Computed values

AgNi2Pt3 [No. 123] by r²SCAN => imaginary dielectric function ε2 (interband only) at 3 eV 11, imaginary dielectric function ε2 (interband only) at 5 eV 4.9
Co2GaY2 [No. 71] by r²SCAN => imaginary dielectric function ε2 (interband only) at 3 eV 13, imaginary dielectric function ε2 (interband only) at 5 eV 6.9
Bi2CsIn2 [No. 139] by r²SCAN+rVV10 => imaginary dielectric function ε2 (interband only) at 3 eV 11, imaginary dielectric function ε2 (interband only) at 5 eV 5.5
NbSiTe [No. 129] by r²SCAN+rVV10 => imaginary dielectric function ε2 (interband only) at 3 eV 13, imaginary dielectric function ε2 (interband only) at 5 eV 10
MgNiRhSn [No. 216] by r²SCAN => imaginary dielectric function ε2 (interband only) at 3 eV 9.9, imaginary dielectric function ε2 (interband only) at 5 eV 7.9
AlDy2 [No. 62] by r²SCAN => imaginary dielectric function ε2 (interband only) at 0.5 eV 52, imaginary dielectric function ε2 (interband only) at 0.75 eV 41, imaginary dielectric function ε2 (interband only) at 1 eV 35, imaginary dielectric function ε2 (interband only) at 1.25 eV 33, imaginary dielectric function ε2 (interband only) at 1.5 eV 24, imaginary dielectric function ε2 (interband only) at 2 eV 19
La2PtAgZn [P21/m] by r²SCAN => imaginary dielectric function ε2 (interband only) at 3 eV 9.8, imaginary dielectric function ε2 (interband only) at 5 eV 7.0
Nb2Ni12P7 [No. 174] by r²SCAN => imaginary dielectric function ε2 (interband only) at 0.5 eV 53, imaginary dielectric function ε2 (interband only) at 0.75 eV 53, imaginary dielectric function ε2 (interband only) at 1 eV 46, imaginary dielectric function ε2 (interband only) at 1.25 eV 33, imaginary dielectric function ε2 (interband only) at 1.5 eV 27, imaginary dielectric function ε2 (interband only) at 2 eV 18
Mg4Rh5Zn [P4/mmm] by r²SCAN => imaginary dielectric function ε2 (interband only) at 3 eV 9.7, imaginary dielectric function ε2 (interband only) at 5 eV 5.6
B4Ni2Ti [No. 71] by r²SCAN => imaginary dielectric function ε2 (interband only) at 0.5 eV 41, imaginary dielectric function ε2 (interband only) at 0.75 eV 33, imaginary dielectric function ε2 (interband only) at 1 eV 27, imaginary dielectric function ε2 (interband only) at 1.25 eV 25, imaginary dielectric function ε2 (interband only) at 1.5 eV 28, imaginary dielectric function ε2 (interband only) at 2 eV 23
Pt2Cu5 [C2/m] by r²SCAN => imaginary dielectric function ε2 (interband only) at 0.5 eV 78, imaginary dielectric function ε2 (interband only) at 0.75 eV 39, imaginary dielectric function ε2 (interband only) at 1 eV 32, imaginary dielectric function ε2 (interband only) at 1.25 eV 31, imaginary dielectric function ε2 (interband only) at 1.5 eV 26, imaginary dielectric function ε2 (interband only) at 2 eV 18
AgAuSb4 [No. 10] by r²SCAN+rVV10 => imaginary dielectric function ε2 (interband only) at 0.5 eV 106, imaginary dielectric function ε2 (interband only) at 0.75 eV 56, imaginary dielectric function ε2 (interband only) at 1 eV 46, imaginary dielectric function ε2 (interband only) at 1.25 eV 56, imaginary dielectric function ε2 (interband only) at 1.5 eV 56, imaginary dielectric function ε2 (interband only) at 2 eV 29
Ca3PtIn3Si2 [P-62m] by r²SCAN => imaginary dielectric function ε2 (interband only) at 3 eV 14, imaginary dielectric function ε2 (interband only) at 5 eV 5.8
Ag2PdSc [No. 216] by r²SCAN => imaginary dielectric function ε2 (interband only) at 0.5 eV 96, imaginary dielectric function ε2 (interband only) at 0.75 eV 26, imaginary dielectric function ε2 (interband only) at 1 eV 8.1, imaginary dielectric function ε2 (interband only) at 1.25 eV 3.7, imaginary dielectric function ε2 (interband only) at 1.5 eV 2.1, imaginary dielectric function ε2 (interband only) at 2 eV 2.3
CaMg4In5 [P4/mmm] by r²SCAN => imaginary dielectric function ε2 (interband only) at 0.5 eV 102, imaginary dielectric function ε2 (interband only) at 0.75 eV 74, imaginary dielectric function ε2 (interband only) at 1 eV 41, imaginary dielectric function ε2 (interband only) at 1.25 eV 23, imaginary dielectric function ε2 (interband only) at 1.5 eV 14, imaginary dielectric function ε2 (interband only) at 2 eV 16
Pd3Se4Ti [No. 215] by r²SCAN+rVV10 => imaginary dielectric function ε2 (interband only) at 3 eV 7.3, imaginary dielectric function ε2 (interband only) at 5 eV 4.1